Simulation summary

formula & space group & system & method & result \\
\hline
Bi2Pt2O7 & Fd-3m & - & DD-r2SCANH with spin-orbit coupling & excess of the least direct gap over the band gap by DD-r2SCANH 0.11 eV \\
(111) Co$_7$InN$_2$ surface & Fm$\bar{3}$m, cubic & - & r2SCAN & surface energy 1.6 J/m2 \\
Mn$_5$Ge$_2$Si & Cmcm, orthorhombic & - & r2SCAN & bulk modulus 123 GPa \\
Mg4ZnSe5 & R3m & Li on Zn's site & r2SCAN+rVV10, against HSE06's band edges & defect's acceptor level, above the valence-band top 0.89 eV; defect's deepest level, from the nearer band edge 0.89 eV \\